Computed values

- a C vacancy near the interface of SiO2 on the polar faces of 4H-SiC, 1.3 Å into the 4H-SiC from interface 1, the Si face, (0001), of 4H-SiC against SiO2, at a site bonded to 4 Si: TASK (remark: one site in one model; the defect moves or rebonds away from this site; includes a wider rearrangement of the stack; the same calculation in HSE06 missed its lab check) transition level above valence band of 4H-SiC (+1/0) 1.35 eV